Compound	Symmetry	Case	measured	Method	Bulk resistivity at room temperature [μΩ·cm]
Ti2WSi2	P4/mbm, no. 127	-	-	r²SCAN	31.6
Zr2Ru3In	P4/mmm, no. 123	-	-	PBEsol	9.1
ZrNb2Si6	C222	-	-	r²SCAN	16.8
CaAg3Si	I4mm, no. 107	-	-	PBEsol	17.3
NiRh2Zn3	P4/mmm, no. 123	constrained to the NiAu2Zn3 lattice	-	r²SCAN	10.0
Zr2NS	P63/mmc, no. 194	constrained to the Zr2CS lattice	-	r²SCAN	33.0
rocksalt TiC	-	+0.75% [001] uniaxial strain	unstrained TiC (Fm-3m): resistivity = 50 μΩ cm (293 K)	r²SCAN	12.1
HfNbN2	Pmma, no. 51	-	-	PBEsol	26.4
Zn3Al	I4/mmm, no. 139	-	-	r²SCAN	4.5
CaTiGa	P4/nmm, no. 129	constrained to the CaScGa lattice	-	r²SCAN	43.8
Nb2WMo	Cmm2	-	-	PBEsol	6.6
CoPdP	P4/nmm	-	-	PBEsol	23.6